First-principles data

1. the reaction NbH3* → NbH2* + H* on Si-terminated NbSi2(10-12): harmonic transition-state theory on optB88-vdW//rev-vdW-DF2 (remark: the same calculation in rev-vdW-DF2 missed its lab check on barriers; the surface itself rearranges; no saddle, and the path may rise further) log10 of the forward rate constant in s⁻¹ (200 °C) 12.3, log10 of the forward rate constant in s⁻¹ (300 °C) 12.4, log10 of the forward rate constant in s⁻¹ (400 °C) 12.5, log10 of the backward rate constant in s⁻¹ (300 °C, per site at unit coverages) 9.4
2. zinc-blende Si₀.₅Ge₀.₅, v_Ge center, an ordered alloy, charge -3, spin 1/2, about C2v symmetry, nucleus: Si with 4 Ge at 2.41 to 2.46 Å, 4.39 Å from the atom with the most spin, mean of 2 alike: r2SCAN on HSE06 geometries (remark: a lower, rearranged state exists; the state is in doubt; the isotropic part lacks core polarization) isotropic ²⁹Si hyperfine coupling a -44.2 MHz, axial ²⁹Si hyperfine coupling b (A∥ = a + 2b) -5.13 MHz
3. amorphous In-Ga-Zn-O (In:Ga:Zn = 1:4:1), H atom (no metal; nearest O at 2.22 and 2.25 Å; H at 0.771 Å) at an O vacancy holding two H (charge +1; as H2; the missing O was bonded to 3 Ga; nearest metals Ga at 1.9 Å, Ga at 2.4 Å, Ga at 2.8 Å, Ga at 3.0 Å and Ga at 3.2 Å): DFT (r2SCAN) (remark: not checked against measurements; a learned potential made the glass; this form is never the stable one in HSE06) isotropic ¹H hyperfine coupling 268 MHz, principal ¹H hyperfine value (smallest in size) 266 MHz, principal ¹H hyperfine value (middle in size) 267 MHz, principal ¹H hyperfine value (largest in size) 270 MHz
4. Pt (Fm3̄m), Hᵢ center, another low site, H next to 3 Pt, 1.71 Å from the nearest ideal Pt site: DFT (r2SCAN) (remark: run without spin, though r2SCAN would give the crystal moments; rough, from a coarse k-mesh) relaxation volume 3.9 Å³